DFT results

CaTiO3 crystallized in a perovskite lattice, (001) film at +3% biaxial strain, space group Pmn21, pseudocubic axes a ≤ b by r2SCAN+rVV10 (remark: not checked against measurements; the cell is polar, so this may be a frozen ferroelectric's response) => ionic polarization from formal charges 24.9 μC/cm²
the aqueous conversion of [Sc(HPO4)(H2O)5]⁺ (pentagonal bipyramidal, singlet, ligand bound by 2 phosphoryl O, protonated at phosphoryl O) to [Sc(HPO4)(H2O)6]⁺ (capped trigonal prismatic, singlet, ligand bound by 1 phosphoryl O, protonated at phosphoryl O), balanced by liquid water; ligand, in any protonation state: phosphate by r2SCAN-D4/SMD//B3LYP-D4 with no outer waters (remark: not checked against measurements) => standard Gibbs energy change at 25 °C 4.9 kJ/mol
gas-phase DEA channel Ir(NH2)3 + e⁻ → Ir(NH2)2 + NH2⁻ by r2SCAN-D4//ωB97X-D3(BJ) (remark: not checked against measurements; includes a large, rough spin-orbit shift) => thermochemical threshold energy at 0 K 2.88 eV
OsAl [Pm-3m, #221], antisite mixing between the sublattices, long-range order parameter 0.75, where 1 is ordered and 0 random by DFT (PBEsol) => density 13.1 g/cm³, volume change from the perfect crystal with as many sites (uncertain by 0.5 points or more) 2.1 %
indium zinc oxide (amorphous, 1 In per 1 Zn), 10 O atoms (those within 4 Å of the defect) at interstitial H (charge -1; as H on metal; nearest metals Zn at 1.7 Å, In at 1.9 Å, Zn at 2.5 Å, Zn at 3.2 Å and In at 3.3 Å) by r2SCAN meta-GGA (remark: not checked against measurements; a learned potential made the glass; usually not the lowest form at this charge; without the cell's charged background, about 0.2 eV higher per unit of positive charge) => mean initial-state O 1s binding-energy shift (relative to the same atoms without the defect) -0.10 eV
MoF4 on Mo(110) by r2SCAN+rVV10//rev-vdW-DF2 (remark: the same calculation in rev-vdW-DF2 missed its lab check on binding energies) => harmonic free energy of adsorption at 10 Pa (200 °C) -2.97 eV, harmonic free energy of adsorption at 10 Pa (300 °C) -2.66 eV, harmonic free energy of adsorption at 10 Pa (400 °C) -2.36 eV
gas-phase dissociative ionization e⁻ + Mo(C4H6)(CO) → Mo(CO) + 1,3-C4H6⁺ + 2 e⁻, ligand: butadiene by r2SCAN-D4//ωB97X-D3(BJ) (remark: not checked against measurements) => thermochemical threshold energy at 0 K 11.47 eV
indium gallium oxide (amorphous, 1 In per 1 Ga), O atom (bonded to 1 In and 2 Ga; to 1 In and 3 Ga without the defect; 2.95 Å from the defect) at an O vacancy (charge +2; the missing O was bonded to 1 In and 2 Ga; nearest metals In at 2.1 Å, Ga at 2.2 Å, Ga at 2.3 Å, Ga at 2.7 Å and Ga at 3.2 Å) by r2SCAN meta-GGA (remark: such values missed their lab check; a learned potential made the glass; includes a lasting rearrangement of the glass) => quadrupole coupling C_Q of ¹⁷O -3.33 MHz, field-gradient asymmetry η 0.60
Co(0001) (clean surface), C atom (in C6H5S; bonded to H and 2 C) of reacted PhSH (split into C6H5S (on Co) and H (on Co)), coverage 1.19 per nm² by RPBE ΔSCF on r2SCAN+rVV10 geometries (remark: not checked against measurements; other products may be lower) => core-level C 1s binding-energy shift (relative to C bonded to H and 2 C in gaseous PhSH, 1.39 and 1.39 Å from its heavy neighbours, after adding the adsorbate-free surface's work function) -0.60 eV
adlayer of CN on the Si termination of TaSi2(10-12), 1.53 nm² cell by rev-vdW-DF2 (remark: the surface itself rearranges) => work function (5.2 per nm²) 6.19 eV, mean Bader charge per adsorbate (5.2 per nm²) -1.57 e
gas-phase formation of AlClF2 and Al(CH3)2F from AlF3 and Al(CH3)2Cl via ligand exchange by CCSD(T)//ωB97X-D3(BJ) (remark: not checked against measurements) => reaction enthalpy at 298 K 1.3 kJ/mol
decomposition of surface-bound CH3CNHCH2 to surface-bound CH3CNHCH and hydrogen adatom on Ru(10-15) by harmonic transition-state theory on r2SCAN+rVV10//rev-vdW-DF2 (remark: the same calculation in rev-vdW-DF2 missed its lab check on barriers) => log10 of the forward rate constant in s⁻¹ (200 °C) 10.2, log10 of the forward rate constant in s⁻¹ (300 °C) 10.7, log10 of the forward rate constant in s⁻¹ (400 °C) 11.1, log10 of the backward rate constant in s⁻¹ (300 °C, per site at unit coverages) 6.0
NbSi2 [P6222, #180], silicon-on-niobium-site plus niobium monovacancy pair by r2SCAN meta-GGA (remark: this method missed its lab check on diffusion in compounds) => effective formation energy (stoichiometric crystal at 300 °C) 5.39 eV
amorphous In-Ga-Zn-O (In:Ga:Zn = 5:1:6), In atom (bonded to 5 O; 3.72 Å from the defect) at an O vacancy holding two H (charge +2; as one H on metal and a hydroxyl; the missing O was bonded to 1 In and 3 Zn; nearest metals Zn at 1.8 Å, In at 2.0 Å, Zn at 2.4 Å, Zn at 2.4 Å and In at 3.6 Å) by r2SCAN meta-GGA (remark: not checked against measurements; a learned potential made the glass; includes a lasting rearrangement of the glass; without the cell's charged background, about 0.2 eV higher per unit of positive charge; with the core hole its sign may differ) => initial-state In 1s binding-energy shift (relative to its element's mean in the defect-free film) 0.31 eV, initial-state In 1s binding-energy shift (relative to the same atom without the defect) -0.03 eV
gas-phase dissociation ZrCl3(SMe)⁻ → ZrCl3⁻ + SMe by ωB97M-V//ωB97X-D3(BJ) (remark: not checked against measurements; a ground state's spin is unsure) => dissociation energy at 0 K 3.67 eV
unmodified tungsten (110), ordered monolayer of the phosphonic acid C6H7O3P (R-PO(OH)2 → RPO3H* + ½ H2, R = phenyl), 4.72 molecules per nm², 2 per cell by rev-vdW-DF2 (remark: this kind of calculation missed its lab check; such changes were mostly too negative) => change in work function on coating -3.10 eV
the reaction Rh(CH2CHCH2)(CO)* → Rh(CO)* + CH2CHCH2* on Al/Rh-terminated RhAl(110) by RPBE//rev-vdW-DF2 (remark: this method puts whole depositions too far uphill) => reaction energy (each species adsorbed separately) 0.53 eV
Al(C2H5)3 adsorbed on Al-terminated θ-CuAl2(001) precovered with 2.2 acac per nm², 1.83 nm² cell, acac: acetylacetonate by RPBE//rev-vdW-DF2 (remark: the same calculation in rev-vdW-DF2 missed its lab check on clean surfaces; the surface itself rearranges; the layer rearranges into a higher form than its reference, and a lower one may exist; the layer has a lower arrangement that the search missed) => adsorption energy (negative if bound) 1.15 eV
gaseous ZrF4(NHMe2), name: (dimethylamine)tetrafluorozirconium by binary-encounter-Bethe (BEB) theory on Hartree-Fock orbitals with an ωB97M-V threshold (remark: not checked against measurements; Hartree-Fock's electronic state may differ from DFT's) => total electron-impact ionization cross section at 12 eV 0.0640 Å², total electron-impact ionization cross section at 15 eV 0.319 Å², total electron-impact ionization cross section at 20 eV 2.17 Å², total electron-impact ionization cross section at 30 eV 6.68 Å², total electron-impact ionization cross section at 50 eV 11.4 Å², total electron-impact ionization cross section at 70 eV 13.3 Å²
InGaZnO4 in the amorphous state, Zn atom (bonded to 3 O; to 4 O without the defect; 2.53 Å from the defect) at an O vacancy (charge 0; the missing O was bonded to 1 In, 1 Ga and 2 Zn; nearest metals Ga at 1.8 Å, In at 2.3 Å, Zn at 2.5 Å, Zn at 2.5 Å and Zn at 3.2 Å) by LAK on r2SCAN geometries (remark: such values missed their lab check; a learned potential made the glass) => quadrupole coupling C_Q of ⁶⁷Zn 50.7 MHz
gaseous InCl2(OSiH3), name: dichloro(siloxo)indium by ωB97X-D3(BJ) => Hirshfeld charge on the In atom 0.75 e, Hirshfeld charge on each Cl atom -0.22 e, Hirshfeld charge on the siloxo ligand -0.31 e
H-Ge(111) surface with each top Ge atom singly terminated, etch step (*Ge)3GeH + NH3(g) → (*Ge)2GeH(NH2) + *GeH (NH3 breaking the Ge-Ge back bond), 1.25 nm² cell by r2SCAN+rVV10 => zero-point correction to the activation barrier (from the adsorbed state) -0.11 eV, zero-point correction to the transition-state energy (relative to the separated reactants) -0.08 eV, zero-point correction to the adsorption energy before reaction 0.03 eV, zero-point correction to the reaction energy (from the separated reactants to the product) -0.03 eV
gas-phase reaction Al(acac)3 + H2O → Al(OH)(acac)2 + Hacac, acac: acetylacetonato by transition-state theory on ωB97M-V (remark: not checked against measurements; the barrier from the reactants' complex may be much higher) => log10 of the rate per molecule in s⁻¹ under 100 Pa of the co-reactant (200 °C) -7.0, log10 of the rate per molecule in s⁻¹ under 100 Pa of the co-reactant (300 °C) -5.4, log10 of the rate per molecule in s⁻¹ under 100 Pa of the co-reactant (400 °C) -4.2
wurtzite GaN (0001) slab model (space group P63mc, 3 cation layers, no substrate), 2×2 cell, with 3 × (OH⁻ added on the positive face and H⁺ added on the negative face) per 35 Å² cell by HSE06 on r2SCAN+rVV10 geometries (remark: not checked against measurements; sensitive to the arrangement of H; the k-mesh can miss a band edge) => electron affinity (from the bulk band edge, polarization's positive face) 4.19 eV, electron affinity (from the bulk band edge, polarization's negative face) 1.67 eV
an O vacancy near the interface of amorphous SiO2 on amorphous InGaZnO4, 1.6 Å into the amorphous SiO2 from interface 1, total charge +2, reaction: H in the O vacancy + H on a nearby anion → the vacancy + H2 by HSE06 hybrid DFT (remark: one path at one site in one model; an end point may not be fully relaxed; may include a change elsewhere in the stack; more than one step, with one saddle converged; not checked against measurements) => reverse barrier 0.20 eV
activated complex in the gas-phase reaction between SiCl3(CH2CH2CH3) and SiF(OSiH3)3 yielding SiFCl2(CH2CH2CH3) and SiCl(OSiH3)3, singlet path; second reactant: a molecular model of a fluoride; surface modeled: silica by ωB97X-D3(BJ) => Si-Cl distance (forming bond) 2.50 Å, Si-Cl Mayer bond order (forming bond) 0.49
Pt(111) (clean surface), surface Pt atom (bonded to 9 Pt, and to Cl of the adsorbate; level with the adsorbate-free surface's top heavy atom; one of 4 alike) beside the adsorbed product of the step HfCl4 → HfCl3* + Cl*, coverage 0.94 per nm² by r2SCAN ΔSCF on r2SCAN+rVV10 geometries (remark: its lab check passed, but had no case like this; the program warned about the relaxation's electronic state; the product may have lower forms) => core-level Pt 4f7/2 binding energy (from the Fermi level, calibrated to one measured line) 70.95 eV, core-level Pt 4f7/2 binding-energy shift (relative to the substrate's own line) -0.11 eV, initial-state part of the Pt 4f7/2 shift (relative to the substrate's own line) -0.24 eV, final-state (screening) part of the Pt 4f7/2 shift (relative to the substrate's own line) 0.13 eV
amorphous In-Ga-Zn-O (In:Ga:Zn = 2:2:1), In atom (with a share of the trapped electrons; neighbours O at 2.18, 2.23, 2.27, 2.29 and 2.42 Å; nearest metal Ga at 2.64 Å; 2.75 Å from the defect) at interstitial H (charge -1; as a hydroxyl; nearest metals Zn at 2.3 Å, Ga at 2.4 Å, Ga at 2.4 Å, In at 2.8 Å and In at 2.9 Å) by HSE06 ΔSCF on r2SCAN geometries (remark: not checked against measurements; a learned potential made the glass; it may ionize in a larger cell; metals trap two of the electrons, and in HSE06 such forms are almost never as stable as charge +1; without the cell's charged background, about 0.2 eV higher per unit of positive charge) => core-level In 3d binding-energy shift (relative to its element's mean in the defect-free film) -0.49 eV
Zr5GaSn3 [P63/mcm, #193], r2SCAN structure by r2SCAN + spin-orbit coupling => product ρλ of resistivity and mean free path (constant mean free path, along a) 35.5 ×10⁻¹⁶ Ω m², product ρλ of resistivity and mean free path (constant mean free path, along c) 13.2 ×10⁻¹⁶ Ω m², product ρλ of resistivity and mean free path (constant mean free path, from the conductivity's mean over directions) 22.7 ×10⁻¹⁶ Ω m²
decomposition of surface-bound CCCH2O to surface-bound CCCHO and hydrogen adatom on Cu(111) by rev-vdW-DF2 => C-H distance in the transition state (breaking bond) 1.63 Å, magnitude of the transition state's imaginary frequency (rigid slab) 950 cm-1, net Bader charge on the adsorbate in the transition state -1.07 e, zero-point correction to the forward barrier -0.18 eV
interfacial Si in the Rh(111)/Ta-TaN(0001) coincidence interface (Ta-terminated TaN, WC structure type), substituting on the most open Rh site, one solute atom per 1.00 nm², matched at 16:13 surface cells, rotated by 13.9°, TaN strained by 1.5% and 1.5% by r2SCAN meta-GGA (remark: not checked against measurements; an idealized interface, with no sites tried inside the TaN) => segregation energy from a substitutional site in bulk Rh (negative if bound) 0.27 eV
the reaction BHOC(CF3)(CHC(CF3)(O))* → hfac* + BH* on Rh(211), hfac: hexafluoroacetylacetonate by harmonic transition-state theory on optB88-vdW//rev-vdW-DF2 (remark: the same calculation in rev-vdW-DF2 missed its lab check on barriers; further bonds break past the saddle) => log10 of the forward rate constant in s⁻¹ (200 °C) 5.0, log10 of the forward rate constant in s⁻¹ (300 °C) 6.4, log10 of the forward rate constant in s⁻¹ (400 °C) 7.3, log10 of the backward rate constant in s⁻¹ (300 °C, per site at unit coverages) 7.8